{"compound": "gas-phase reaction HfCp2Cl2 + HOSiH2OSiH2OH → Hf(OSiH2OSiH2OH)CpCl2 + CpH", "system": "second reactant: a molecular model of a pair of neighbouring silanols; surface modeled: silica", "method": "ωB97M-V//ωB97X-D3(BJ)", "Eckart tunnelling factor κ at 100 °C for the highest TS": 3, "Eckart tunnelling factor κ at 200 °C for the highest TS": 1.9, "Eckart tunnelling factor κ at 300 °C for the highest TS": 1.6, "Eckart tunnelling factor κ at 400 °C for the highest TS": 1.4}
{"compound": "amorphous In-Ga-Zn-O (In:Ga:Zn = 2:1:1)", "system": "O atom (bonded to 1 In and 2 Ga at 1.86 to 2.08 Å), pristine, quenched model 5", "method": "r2SCAN with semicore states", "remark": "such values missed their lab check; a learned potential made the glass", "C_Q (e²qQ/h) of ¹⁷O [MHz]": 4.80}